hexagonal AgZr₃C₂ (P6₃/mmc, #194) by PET-OMat-S (machine-learned potential) (remark: without LO-TO splitting) => highest zone-center phonon 563 cm-1
Ba6SnO8 (Fm-3m) by rigid-ion Morse (force field) => shear modulus (Hill average) 32.58 GPa, Young's modulus (Hill average) 82.29 GPa, elastic constant C11 117.9 GPa, elastic constant C12 27.81 GPa, elastic constant C44 26.17 GPa, Poisson's ratio (Hill average) 0.263
orthorhombic neodymium gallate (Pnma, #62) by PBEsol => magnetic moment 0.60 μB/atom
tetragonal WRh₃ (I4/mmm, #139) by PBEsol (remark: without LO-TO splitting) => highest zone-center phonon 233 cm-1
hexagonal plutonium monoantimonide (P6₃/mmc, #194) by PBEsol => energy relative to the Pm-3m structure 103.2 meV/atom, Poisson's ratio (Hill average) 0.330, longitudinal speed of sound in a polycrystal 2.943 km/s, transverse speed of sound in a polycrystal 1.482 km/s, elastic Debye temperature 159.3 K
CuInSe2 (Cmmm), P2/m order with 67% unlike pairs by GAM => density of states within about 0.4 eV of the Fermi level 0.385 states/eV per atom
LaTiAl2O6 (P4/mmm) by SevenNet-0 (machine-learned potential) (remark: without LO-TO splitting) => highest zone-center phonon 952 cm-1
ilmenite-type MgGeO3 (R-3), -0.5% uniaxial strain along [0001] by PBEsol => hole mass (harmonic mean over directions) 2.030 m_e, energy relative to the unstrained cell 0.251 meV/atom, uniaxial stress, positive in tension -1.320 GPa
orthorhombic IrCuAl₂ (Cmme, #67), -0.8% uniaxial strain parallel to [010] by PET-OMat-S (machine-learned potential) => energy relative to the unstrained cell 0.748 meV/atom, uniaxial stress, positive in tension -2.261 GPa
Ta2Ni (I4/mmm), on the lattice of Ta2Pt by LDA => density of states within about 0.2 eV of the Fermi level 1.065 states/eV per atom, mean Fermi velocity 3.569 10⁵ m/s
monoclinic Sr₂GeO₂Te₂ (C2/m, #12) by B3PW91 => calculated band gap 1.77 eV
trigonal beryllium selenide (P-3m1, #164) by rev-vdW-DF2 => shear modulus (Hill average) 20.37 GPa, Young's modulus (Hill average) 51.41 GPa, elastic constant C11 135.1 GPa, elastic constant C12 35.78 GPa, elastic constant C13 5.17 GPa
FeAg3 (Pm-3m) by PBEsol (remark: not the ground state) => volume 15.7 Å³/atom
orthorhombic VTiTaB₃ (Imm2, #44) by r²SCAN => formation energy -0.53 eV/atom
rhombohedral CdHg₃S₄ (R3m, #160), +1.2% uniaxial strain parallel to [11-20] by r²SCAN => lattice constant a 4.184 Å, lattice constant c 40.88 Å, density 6.710 g/cm³, mean distance to the nearest neighbour 2.564 Å, shortest distance from S to its first shell of neighbours 2.553 Å, longest distance from S to its first shell of neighbours 2.577 Å
trigonal Ga₂TeSe (P3m1, #156), P3m1 configuration, 33% heteroatomic pairs by MACE-MPA-0+D3(BJ) (machine-learned potential) => bulk modulus 33 GPa